Calculated properties

(10-10)-oriented Ni6RuZn surface (space group P-6m2)
functional: DFT (r2SCAN)
surface formation energy: 2.2 J/m^2

Os4ZnGa6Si (space group P2), (110) surface
functional: DFT (r2SCAN)
remark: may be polar
surface formation energy: 1.8 J/m^2

(100)-oriented ZnSiSe2 surface (space group Pnma)
functional: r²SCAN+rVV10
surface formation energy: 0.1 J/m^2

ZrPt5Al (space group Cmmm), (151) surface
functional: DFT (r2SCAN)
surface formation energy: 1.9 J/m^2

(001)-oriented Hf3C2 surface (space group Fddd)
functional: DFT (r2SCAN)
surface formation energy: 2.8 J/m^2

(011)-oriented K15Ga7Al8O28(NH2)F3 surface (space group P1)
functional: DFT (r2SCAN)
remark: perhaps lowered by a distortion
surface formation energy: 0.9 J/m^2

ScVFe2 (space group Fm-3m), (331) surface
functional: DFT (r2SCAN)
surface formation energy: 1.8 J/m^2

(100)-oriented BiZnO2Cl surface (space group P4mm)
functional: DFT (r2SCAN)
surface formation energy: 0.6 J/m^2

(021)-oriented SbC2N2F5 surface (space group Cmcm)
functional: r²SCAN+rVV10
surface formation energy: 0.2 J/m^2

(001)-oriented Ga3Te2S surface (space group C2/m)
functional: r²SCAN+rVV10
surface formation energy: 0.1 J/m^2

SrBiSbO6 (space group P312), (0001) surface
functional: DFT (r2SCAN)
remark: perhaps lowered by a distortion
surface formation energy: 1.6 J/m^2

(001)-oriented Be5Ge2Si3N10 surface (space group P21)
functional: DFT (r2SCAN)
surface formation energy: 1.3 J/m^2

(221)-oriented rock-salt AgI surface
functional: r²SCAN+rVV10
remark: perhaps lowered by a distortion
surface formation energy: 0.3 J/m^2

Mg2Hf5O12 (space group P1), (2-10) surface
functional: DFT (r2SCAN)
surface formation energy: 1.2 J/m^2

(100)-oriented Sr4Be4Ge19 surface (space group I-43m)
functional: DFT (r2SCAN)
surface formation energy: 0.9 J/m^2

(301)-oriented Li2Ag8Pb5Mg5S20 surface (space group I-4)
functional: r²SCAN+rVV10
remark: perhaps lowered by a distortion
surface formation energy: 0.6 J/m^2